Computed values

scheelite-type EuWO4 / RPBE / Eu spin moment 6.71 μ_B / W spin moment 0.04 μ_B
EuIn2As2 (space group P63/mmc, hexagonal) / DFT-r2SCAN / Eu spin moment 6.87 μ_B
Eu3Fe5O12 (space group Ia-3d, cubic) / r2SCAN+D4 / Eu spin moment 6.02 μ_B / Fe spin moment 3.78 μ_B
perovskite EuMnO3 / HSEsol / Eu spin moment 5.87 μ_B / Mn spin moment 3.26 μ_B
EuAuSb (space group P63/mmc, hexagonal) / DFT-r2SCAN / Eu spin moment 6.91 μ_B
EuZn2P2 (space group P-3m1) / rev-vdW-DF2 / Eu spin moment 6.70 μ_B
BaEu2ZnO5 (space group Pnma, orthorhombic) / HSE06+D3 / Eu spin moment 5.89 μ_B
EuCd2P2 (space group P-3m1, trigonal) / DFT-r2SCAN / Eu spin moment 6.82 μ_B
EuBiW2O9 (space group Pnma, orthorhombic) / HSEsol / Eu spin moment 5.88 μ_B
K2EuSiSe5 (space group P21/c) / LAK / Eu spin moment 6.90 μ_B
EuIr2Si2 (space group I4/mmm) / DFT-PBEsol / Eu spin moment 6.57 μ_B
EuOs4Sb12 (space group Im-3) / r2SCAN+D3 / Eu spin moment 6.86 μ_B / Os spin moment 0.13 μ_B